Calculated properties

Formula & Case & Theory & Remark & Result \\
\hline
antimony interstitial in amorphous TiB$_2$ & relaxed from the largest voids, mean over sites & RPBE on r²SCAN geometries & the same calculation in r2SCAN missed its lab check; a learned potential made the glass; an estimate, as the glass settled further at some sites; the glass settled further at some sites; other atoms move most in some hops; single hops understate the barrier to diffusion & solution energy at the transition state of the lowest-barrier hop (bulk Sb reference) 5.04 eV \\
tantalum interstitial in amorphous TiN & relaxed from the largest voids, mean over sites & RPBE on r²SCAN geometries & the same calculation in r2SCAN missed its lab check; a learned potential made the glass; a lower path may be missing; an estimate, as the glass settled further at some sites; single hops understate the barrier to diffusion & solution energy at the transition state of the lowest-barrier hop (bulk Ta reference) 2.12 eV \\